DFT results

Crystal & Space group & System & Theory & Remark & Conduction band minimum below the vacuum level [eV] \\
\hline
monoclinic indium gallium aluminum arsenide (In2GaAl2As5) & C2, #5 & (100) surface, film 18.5 angstroms in thickness & PBEsol & - & 3.8 \\
trigonal Th2N2S(11-20) surface & P-3m1, #164 & film 4.0 angstroms in thickness & r2SCAN & - & 2.2 \\
orthorhombic lead cadmium sulfide (Pb3CdS4) & Imm2, #44 & (100) surface, film 8.1 angstroms in thickness & HSE12+SOC & - & 3.2 \\
monoclinic In3BAs2Sb2(010) surface & Cm, #8 & film 4.2 angstroms in thickness & HSE06 & - & 3.6 \\
tetragonal cesium fluoride (CsF2) & I4/mmm, #139 & (001) surface, film 14.2 angstroms in thickness & r2SCAN & - & 6.8 \\
cubic magnesium sulfide (MgS2) & Pa-3, #205 & (001) surface, film 12.1 angstroms in thickness & HSE06 & - & 2.6 \\
tetragonal Cd5SeTe4(100) surface & I-4m2, #119 & film 6.8 angstroms in thickness & PBEsol & - & 4.0 \\
monoclinic Zn6S5Te(100) surface & C2, #5 & film 5.8 angstroms in thickness & r2SCAN & - & 3.5 \\
Li3NbO4 & Pmn21 & (110) surface, 8.5 Å film & r2SCAN+D3(BJ)-ATM & - & 0.9 \\
tetragonal beryllium zinc telluride (BeZnTe2) & I-42d, #122 & (110) surface, film 4.1 angstroms in thickness & TM & - & 2.9 \\
monoclinic In3Ga2P4Sb(010) surface & Cm, #8 & film 8.2 angstroms in thickness & r2SCAN & - & 3.9 \\
trigonal rubidium mercury bismuth bromide (RbHgBiBr6) & P312, #149 & (11-20) surface, film 14.6 angstroms in thickness & mBEEF & - & 4.3 \\
orthorhombic magnesium cadmium sulfide (MgCd2S3) & Cmc21, #36 & (010) surface, film 3.5 angstroms in thickness & WC & - & 3.1 \\
monoclinic TaGaOCl4 & C2, #5 & nanosheet, 3-layer & HISS+SOC & - & 4.8 \\
LuPO4 & I41/a & (001) surface, 11.0 Å film & PBEsol & - & 2.3 \\
BaAgVTe3 & P21/m & (001) surface, 9.5 Å film & HSE06 & doubtful & 4.6 \\
tetragonal LiAgSO4(100) surface & I-4, #82 & film 12.7 angstroms in thickness & MS0 & - & 3.6 \\
trigonal RbGaSbH(11-20) surface & P3m1, #156 & film 10.9 angstroms in thickness & r2SCAN+D4 & - & 2.4 \\
rhombohedral zinc hafnium nitride (ZnHfN2) & R-3m, #166 & (11-20) surface, film 6.6 angstroms in thickness & vdW-DF3-opt1 & - & 3.0 \\
SrSnF6 & Fm-3m & (001) surface, 4.4 Å film & LDA & - & 3.5 \\
monoclinic SnGeS2Se2 & P21/m, #11 & nanosheet, 4-layer & r2SCAN & - & 5.4 \\
Re2SSe3 & P-1 & sheet, 2 layers & optB88-vdW & - & 4.1 \\
trigonal cesium silver tin chloride (CsAgSnCl6) & P312, #149 & (11-20) surface, film 6.8 angstroms in thickness & HSEsol & - & 4.6 \\
PbPo & Fm-3m & (001) surface, 13.1 Å film & r2SCAN & - & 3.6 \\
HgTeSe2 & - & S atom occupying a Se lattice site (SSe) in a sheet, 1 in every 24 substituted & LDA & - & 4.1 \\
monoclinic Pb2HgO2Cl2(010) surface & C2/m, #12 & film 9.7 angstroms in thickness & PBEsol & - & 3.2 \\
K2SCl4Br2 & I4/m & (101) surface, 11.3 Å film & PBEsol+D3(BJ) & - & 4.2 \\
BaScAuTe3 & P21/m & (010) surface, 13.0 Å film & PBEsol & - & 3.8 \\
Th2S2SeH2 & - & Ce substituting for Th in a sheet, 25% Ce & rev-vdW-DF2+U & doubtful & 6.1 \\
BaPtTe & P63/mmc & (11-20) surface, 9.2 Å film & HSE12 & - & 2.9 \\
cubic Ca-Hg-Sn compound Ca2HgSn(110) surface & Fm-3m, #225 & film 16.0 angstroms in thickness & HSE06 & - & 3.2 \\
cubic IrPTe(001) surface & P213, #198 & film 9.0 angstroms in thickness & HISS & - & 4.5 \\